According to transition-state theory on optB88-vdW//r2SCAN+rVV10 (no better than guessing on published processes), the initial uptake of Si(NCO)4 with no inhibitor on bare Ru(0001) versus amorphous SiO2 with 4.1 OH per nm² (precursor at 10 Pa) (remark: r2SCAN+rVV10 missed its lab check on sticking probabilities; first steps on ideal surfaces, not a film's selectivity; one patch of a glass that a learned potential made; the limits are for a further step that takes 1 s or no time; the reference surface relaxed to a lower form; the slab has a lower form; this approach missed its lab check on selectivity; uptake on Ru(0001) may be too high) has a lower limit of log10 of the uptake rate on Ru(0001) over that on SiO2 (250 °C) of 6.6, a lower limit of log10 of the uptake rate on Ru(0001) over that on SiO2 (350 °C) of 3.4, a upper limit of log10 of the uptake rate on Ru(0001) over that on SiO2 (250 °C) of 9.1 and a upper limit of log10 of the uptake rate on Ru(0001) over that on SiO2 (350 °C) of 8.8.